Simulation summary

Task: estimate the r2SCAN result for an O atom (bonded to 1 In, 1 Ga and 1 Zn; 3.71 Å from the defect) at interstitial H (charge +1; as a hydroxyl; nearest metals Ga at 2.3 Å, Zn at 2.4 Å, Zn at 2.6 Å, In at 2.8 Å and In at 2.8 Å) in InGaZnO₄ with an amorphous structure (remark: such values missed their lab check; a learned potential made the glass; includes a lasting rearrangement of the glass).
Answer: quadrupole coupling C_Q of ¹⁷O 5.61 MHz and field-gradient asymmetry η 0.42